Calculations on the reaction In-O + H2O → In-OH + H-O of one molecule with one In-O bond in glassy In2O3 (at one 2.07 Å bond picked for a low transition state and for a low product, with the attacked In bonded to 5 O, and the leaving O to 3 In at angles of 90° and 143° to the bond, at the transition state) with r²SCAN+rVV10 (remark: a learned potential made the glass; other bonds change too; the attacked bond doesn't fully break; a higher saddle may lie on the way) yield a q_Bader(attacked In) of 1.89 e, a Bader effective charge of the departing O atom of -1.32 e, an atoms-in-molecules (AIM) net charge of the molecule's oxygen of -1.34 e and a Bader effective charge of the H atom that undergoes transfer of 0.62 e.

Calculations on the reaction In-O + H2O → In-OH + H-O of one molecule with one In-O bond in glassy InGaZnO4 (at one 2.27 Å bond picked as typical, with the attacked In bonded to 6 O, and the leaving O to 2 Ga, 1 Zn and 1 In at angles of 95°, 96° and 96° to the bond, before the molecule comes) with r²SCAN+rVV10 (remark: a learned potential made the glass) yield a q_Bader(attacked In) of 1.95 e and a Bader effective charge of the departing O atom of -1.31 e.